With r²SCAN+rVV10, we obtain for the 180° domain wall on (31-40) in wurtzite AlN (an IDB* with a kink every 3½ cells, whose step moves those kinks, at +2% biaxial strain across the polar axis) (remark: not checked against measurements) a wall energy of 257.7 mJ/m², a barrier to domain-wall propagation by one step, whole wall moving together of 119.2 mJ/m², a threshold field for barrier-free displacement of the whole domain wall at 0 K of 23 MV/cm and a polarization change across the domain wall of 251.0 μC/cm².
Calculations on the 180° domain wall on the (10-10) plane in wurtzite Ga<sub>0.935</sub>Sc<sub>0.065</sub>N (zigzag IDB*, single disorder realization, 216 sites) with HSE06 on r²SCAN+rVV10 geometries (remark: not checked against measurements) yield a wall energy of 280 mJ/m² and a mean energy barrier for one-step propagation of a planar domain wall of 526 mJ/m².
Calculations on the 180° domain wall on (10-10) in wurtzite GaP (the zigzag inversion boundary IDB*) with r²SCAN (remark: not checked against measurements) yield a wall energy of 247.7 mJ/m², a barrier to domain-wall propagation by one step, whole wall moving together of 526.1 mJ/m² and a polarization change across the domain wall of 188.0 μC/cm².
With r²SCAN+rVV10, we obtain for the 180° domain wall on (100) in polar orthorhombic (Pca21) ZrO2 (with the tetragonal pattern kept and the polar layers shifted by half a cell, at +1% biaxial strain across the polar axis) (remark: not checked against measurements) a wall energy of 321.4 mJ/m², a barrier for the whole wall to move one step, with oxygen staying in its cation tetrahedron of 3.7 mJ/m², a critical field for rigid domain-wall motion at 0 K with oxygen remaining in its cation tetrahedron of 0.41 MV/cm, a difference in polarization between the two sides of the wall, O staying in its cation tetrahedron of 99.8 μC/cm² and an expansion perpendicular to the domain wall of 18 pm.
Calculations on the 180° domain wall on the (31-40) plane in wurtzite SiC (an IDB* broken by a kink at every 3.5 cells, which steps forward by shifting these kinks along) with HSE06 on r²SCAN+rVV10 geometries (remark: not checked against measurements) yield a wall energy of 534.3 mJ/m² and a barrier to domain-wall propagation by one step, whole wall moving together of 286.4 mJ/m².
Calculations on R3c-LiTaO<sub>3</sub>, 180° wall on (10-10) (X wall, -2% biaxial strain in the (0001) plane) with r²SCAN+rVV10 (remark: not checked against measurements; the cell's two walls differ) yield a wall energy of 110.7 mJ/m², a barrier to domain-wall propagation by one step, whole wall moving together of 24.8 mJ/m² and a threshold field for barrier-free displacement of the whole domain wall at 0 K of 5.2 MV/cm.
Calculations on the 180° domain wall on (10-10) in wurtzite Al0.833Mg0.111Ta0.056N (the zigzag inversion boundary IDB*, one random arrangement of 216 sites) with r²SCAN on r²SCAN+rVV10 geometries (remark: not checked against measurements) yield a wall energy of 218 mJ/m² and a mean energy barrier for one-step propagation of a planar domain wall of 373 mJ/m².
Calculations on the 180° domain wall on the (11-20) plane in wurtzite Al<sub>0.250</sub>Ga<sub>0.750</sub>N (inversion domain boundary of armchair type, one random atomic arrangement on 240 sites, no configurational averaging) with PBEsol on r²SCAN+rVV10 geometries (remark: not checked against measurements) yield a wall energy of 354 mJ/m² and a mean energy barrier for one-step propagation of a planar domain wall of 317 mJ/m².
With HSE06 on r²SCAN+rVV10 geometries, we obtain for the 180° domain wall on the (11-20) plane in wurtzite ZnO (armchair IDB, -3% biaxial strain in the c-plane) (remark: not checked against measurements) a wall energy of 196.6 mJ/m² and a barrier to domain-wall propagation by one step, whole wall moving together of 187.6 mJ/m².
With LDA on r²SCAN+rVV10 geometries, we obtain for the 180° domain wall on the (11-20) plane in wurtzite Al<sub>0.750</sub>Mg<sub>0.125</sub>Ti<sub>0.125</sub>N (inversion domain boundary of armchair type, one random atomic arrangement on 240 sites, no configurational averaging) (remark: not checked against measurements) a wall energy of 259 mJ/m² and a mean energy barrier for one-step propagation of a planar domain wall of 207 mJ/m².
Calculations on the 180° domain wall on the (31-40) plane in wurtzite CdS (an IDB* broken by a kink at every 3.5 cells, which steps forward by shifting these kinks along) with HSE06 on r²SCAN+rVV10 geometries (remark: not checked against measurements) yield a wall energy of 104.7 mJ/m² and a barrier to domain-wall propagation by one step, whole wall moving together of 45.7 mJ/m².
With LDA on r²SCAN+rVV10 geometries, we obtain for the 180° domain wall on (100) in polar orthorhombic (Pca21) Hf0.5Zr0.5O2 (with the tetragonal pattern reversed and the polar layers in register, cations ordered in planes that alternate along c, at -1% biaxial strain across the polar axis) (remark: not checked against measurements; the cell's two walls differ) a wall energy of 221.1 mJ/m² and a barrier for the whole wall to move one step with oxygen crossing the cation plane of 53.3 mJ/m².
With LDA on r²SCAN+rVV10 geometries, we obtain for the 180° domain wall on the (21-30) plane in wurtzite Ga<sub>0.565</sub>Sc<sub>0.435</sub>N (array of kinks spaced 2.5 cells apart on an IDB*, wall moves as the kinks move, one random distribution of the atoms over 216 sites) (remark: not checked against measurements) a wall energy of 212 mJ/m².
Calculations on the 180° domain wall on the (21-30) plane in wurtzite MgSe (at +3% biaxial strain transverse to the polar axis, IDB* domain wall, kink-to-kink distance 2½ cells, step carried by the kinks already present) with r²SCAN+rVV10 (remark: not checked against measurements) yield a wall energy of 69.6 mJ/m², a barrier to domain-wall propagation by one step, whole wall moving together of 44.0 mJ/m², a threshold field for barrier-free displacement of the whole domain wall at 0 K of 14 MV/cm and a polarization change across the domain wall of 89.6 μC/cm².
With r²SCAN on r²SCAN+rVV10 geometries, we obtain for the 180° domain wall on the (10-10) plane in wurtzite Ga<sub>0.583</sub>Y<sub>0.417</sub>N (zigzag IDB*, single disorder realization, 216 sites) (remark: not checked against measurements; the walls aren't all flat) a wall energy of 146 mJ/m² and a mean energy barrier for one-step propagation of a planar domain wall of 213 mJ/m².
With LDA on r²SCAN+rVV10 geometries, we obtain for the 180° domain wall on the (21-30) plane in wurtzite Al<sub>0.954</sub>B<sub>0.046</sub>N (array of kinks spaced 2.5 cells apart on an IDB*, wall moves as the kinks move, one random distribution of the atoms over 216 sites) (remark: not checked against measurements) a wall energy of 274 mJ/m².
With LDA on r²SCAN+rVV10 geometries, we obtain for the 180° polarization domain wall on the (010) plane of orthorhombic HfO<sub>2</sub> (space group No. 29, Pca2_1) (with the tetragonal pattern reversed and the polar layers shifted by half a cell) (remark: not checked against measurements; the cell's two walls differ; a lower form on the path isn't counted) a wall energy of 356.8 mJ/m² and a barrier for the whole wall to move one step, with oxygen staying in its cation tetrahedron of 364.3 mJ/m².
With r²SCAN+rVV10, we obtain for the 180° domain wall on the (10-10) plane in wurtzite CdSe (IDB* zigzag inversion domain boundary, -3% biaxial strain perpendicular to the c axis) (remark: not checked against measurements; the cell's two walls may interact) a wall energy of 132.8 mJ/m² and a barrier to domain-wall propagation by one step, whole wall moving together of 236.3 mJ/m².
Calculations on the 180° domain wall on the (10-10) plane in wurtzite Al<sub>0.500</sub>Sc<sub>0.250</sub>Y<sub>0.250</sub>N (zigzag IDB*, single disorder realization, 216 sites) with r²SCAN+rVV10 (remark: not checked against measurements) yield a wall energy of 156 mJ/m² and a mean energy barrier for one-step propagation of a planar domain wall of 223 mJ/m².
With LDA on r²SCAN+rVV10 geometries, we obtain for the 180° domain wall on the (11-20) plane in wurtzite BN (armchair IDB, -4% biaxial strain in the c-plane) (remark: not checked against measurements) a wall energy of 1192.7 mJ/m² and a barrier to domain-wall propagation by one step, whole wall moving together of 1115.6 mJ/m².
With HSE06 on r²SCAN+rVV10 geometries, we obtain for the 180° domain wall on (11-20) in wurtzite Zn0.750Cd0.250O (the armchair inversion boundary, one random arrangement of 240 sites) (remark: not checked against measurements) a wall energy of 148 mJ/m² and a mean energy barrier for one-step propagation of a planar domain wall of 118 mJ/m².
With LDA on r²SCAN+rVV10 geometries, we obtain for the 180° domain wall on (31-40) in wurtzite CuI (an IDB* with a kink every 3½ cells, whose step moves those kinks, at -3% biaxial strain across the polar axis) (remark: not checked against measurements; a lower form on the path isn't counted) a wall energy of -20.8 mJ/m² and a barrier to domain-wall propagation by one step, whole wall moving together of 61.1 mJ/m².
Calculations on the 180° domain wall on the (21-30) plane in wurtzite CuBr (at +3% biaxial strain transverse to the polar axis, IDB* domain wall, kink-to-kink distance 2½ cells, step carried by the kinks already present) with HSE06 on r²SCAN+rVV10 geometries (remark: not checked against measurements) yield a wall energy of 73.3 mJ/m² and a barrier to domain-wall propagation by one step, whole wall moving together of 14.8 mJ/m².
Calculations on the 180° domain wall on the (11-20) plane in wurtzite Al<sub>0.583</sub>Mg<sub>0.208</sub>Zr<sub>0.208</sub>N (inversion domain boundary of armchair type, one random atomic arrangement on 240 sites, no configurational averaging) with HSE06 on r²SCAN+rVV10 geometries (remark: not checked against measurements) yield a wall energy of 207 mJ/m² and a mean energy barrier for one-step propagation of a planar domain wall of 153 mJ/m².
Calculations on the 180° domain wall on the (11-20) plane in wurtzite GaN (armchair IDB, +5% biaxial strain in the c-plane) with r²SCAN (remark: not checked against measurements) yield a wall energy of 273 mJ/m², a barrier to domain-wall propagation by one step, whole wall moving together of 229.1 mJ/m² and a polarization change across the domain wall of 234.5 μC/cm².
With r²SCAN+rVV10, we obtain for the (101)-oriented head-to-tail 90° domain wall in the Pca21 phase of Hf<sub>0.75</sub>Zr<sub>0.25</sub>O<sub>2</sub> (a twin that exchanges a and c, by the operation (c,-b,a), cations ordered with one Zr in each 12-atom cell) (remark: not checked against measurements) a wall energy of 641.6 mJ/m², a barrier for the whole wall to move one step, with oxygen staying in its cation tetrahedron of 71.5 mJ/m², a critical field for rigid domain-wall motion at 0 K with oxygen remaining in its cation tetrahedron of 9.6 MV/cm, a difference in polarization between the two sides of the wall, O staying in its cation tetrahedron of 75.0 μC/cm² and an expansion perpendicular to the domain wall of 3 pm.
With r²SCAN+rVV10, we obtain for the 180° domain wall on the (10-10) plane in wurtzite Al<sub>0.917</sub>B<sub>0.083</sub>N (zigzag IDB*, single disorder realization, 216 sites) (remark: not checked against measurements) a wall energy of 244 mJ/m² and a mean energy barrier for one-step propagation of a planar domain wall of 513 mJ/m².
Calculations on the 180° domain wall on the (21-30) plane in wurtzite BeO (at +4% biaxial strain transverse to the polar axis, IDB* domain wall, kink-to-kink distance 2½ cells, step carried by the kinks already present) with HSE06 on r²SCAN+rVV10 geometries (remark: not checked against measurements) yield a wall energy of 194.4 mJ/m² and a barrier to domain-wall propagation by one step, whole wall moving together of 162.5 mJ/m².
Calculations on the 180° domain wall on the (10-10) plane in wurtzite Al<sub>0.833</sub>Y<sub>0.083</sub>B<sub>0.083</sub>N (zigzag IDB*, single disorder realization, 216 sites) with r²SCAN on r²SCAN+rVV10 geometries (remark: not checked against measurements; the walls aren't all flat) yield a wall energy of 215 mJ/m² and a mean energy barrier for one-step propagation of a planar domain wall of 547 mJ/m².
Calculations on the 180° ferroelectric domain wall on (100) in tetragonal PbTiO<sub>3</sub> (ε<sub>xx</sub> = ε<sub>yy</sub> = +1%, polar axis along z) with LDA on r²SCAN+rVV10 geometries (remark: not checked against measurements) yield a wall energy of 172.2 mJ/m².
With r²SCAN on r²SCAN+rVV10 geometries, we obtain for the 180° domain wall on (10-10) in wurtzite Al0.833Zn0.083Hf0.083N (the zigzag inversion boundary IDB*, one random arrangement of 216 sites) (remark: not checked against measurements) a wall energy of 207 mJ/m² and a mean energy barrier for one-step propagation of a planar domain wall of 364 mJ/m².
Calculations on the 180° domain wall on the (21-30) plane in wurtzite Zn<sub>0.500</sub>Mg<sub>0.500</sub>O (array of kinks spaced 2.5 cells apart on an IDB*, wall moves as the kinks move, one random distribution of the atoms over 216 sites) with PBEsol on r²SCAN+rVV10 geometries (remark: not checked against measurements) yield a wall energy of 167 mJ/m².